## (101)-oriented α-cristobalite SiO2 with a single-silanol surface concentration of 4.9 × 10¹⁴ cm⁻², Cl atom (bonded to Al; accepting 2 H bonds from O) of intact adsorbed AlMe2Cl, coverage 0.61 × 10¹⁴ cm⁻²
HSE06 ΔSCF on r2SCAN+rVV10 geometries results
remark: not checked against measurements
core-level Cl 2p3/2 binding-energy shift (relative to Cl bonded to Al in gaseous AlMe2Cl): -0.73 eV

## O-precovered Ru(0001) (0.25 ML, hcp sites, 2×2), Cl atom (bonded to Si) of intact adsorbed SiCl2, coverage 0.99 × 10¹⁴ cm⁻²
r2SCAN ΔSCF on r2SCAN+rVV10 geometries results
remark: not checked against measurements; a bond of the surface opens
ΔBE(Cl 2p3/2) vs. Cl bonded to Si in SiCl2(g) (adsorbate-free surface work function Φ added): -1.94 eV
Cl 2p3/2 initial-state shift vs. Si-bound Cl in SiCl2(g), adsorbate-free surface work function added: -0.03 eV
Cl 2p3/2 final-state shift (screening part only) vs. Si-bonded Cl in SiCl2(g), after adding the adsorbate-free surface work function: -1.91 eV

## hydroxylated α-Al2O3(0001) surface with 15.3 bridging OH groups per nm², Cl atom (in Cl2Zr; bonded to Zr; accepting an H bond from O) of the adsorbed product of the step O-H* + O-ZrCl3* → (O)2ZrCl2* + HCl (earlier: ZrCl4 binds at O-H and loses Cl as HCl), coverage 0.73 × 10¹⁴ cm⁻²
HSE06 ΔSCF on r2SCAN+rVV10 geometries results
remark: not checked against measurements; the product may have lower forms
ΔE_B(Cl 2p3/2) relative to Zr-bonded Cl in ZrCl4 gas: -3.33 eV

## amorphous HfO2 with 6.7 OH per nm², Cl atom (in Cl3Hf; bonded to Hf, and to Hf of the surface) of the adsorbed product of the step O-H* + HfCl4 → O-HfCl3* + HCl, coverage 0.84 per nm²
HSE06 ΔSCF on r2SCAN+rVV10 geometries results
remark: not checked against measurements; one small patch, and a learned potential made the glass; the product may have lower forms
ΔE_B(Cl 2p3/2) relative to Hf-bonded Cl in HfCl4 gas: -2.86 eV